Simulation summary

crystal, space group, method, remark, B/G, longitudinal speed of sound [km s⁻¹], transverse sound velocity [km s⁻¹], mean sound velocity vm [km s⁻¹], θ_Debye [K], glass limit of κ_lat [W m-1 K-1]
monoclinic TaBi₂AgO₆, "P2₁/c, monoclinic", r2SCAN meta-GGA, -, 1.86, 3.81, 2.13, 2.38, 288, 0.75
Ta2MnRu, P4/mmm, r2SCAN meta-GGA, "metallic, and in good metals electrons carry most of the heat", 2.34, 5.37, 2.80, 3.13, 379, 1.0
Péligot's salt (potassium trioxochlorochromate), -, r2SCAN meta-GGA, -, 2.19, 3.19, 1.70, 1.90, 212, 0.52
tetragonal Zn₄Pd₃MgSr₂, "P4̄m2, tetragonal", r2SCAN meta-GGA, "metallic, and in good metals electrons carry most of the heat", 3.50, 3.82, 1.74, 1.96, 213, 0.54